Computed values

We ran r2SCAN+D3(BJ) on rhombohedral Ga₂SSe₂ in R3m, No. 160 and found that its formation energy is -0.59 eV per atom.
When tetragonal Mg-La-In compound Mg₄LaIn₃ in P4/mmm, No. 123 is calculated with DFT (r2SCAN), the density is 4.577 g/cm³, the mean distance to the nearest neighbour is 2.938 Å, the lattice constant a is 4.715 Å, the lattice constant c is 9.474 Å and the mean distance from the In site to its first shell of neighbours is 2.859 Å.
When monoclinic La₂FeAlO₆ (lanthanum iron aluminum oxide) in C2/m, No. 12 (biaxially strained by +3% in the (001) plane, cell otherwise fixed) is calculated with MACE-MPA-0 (machine-learned potential), the energy relative to the unstrained cell is 24.31 meV/atom and the mean in-plane stress, positive in tension is 10.36 GPa.
We ran DFT (r2SCAN) on hexagonal ZrSe (zirconium selenide) in P6̄2m, No. 189 and found that its volume is 22.7 Å³ per atom.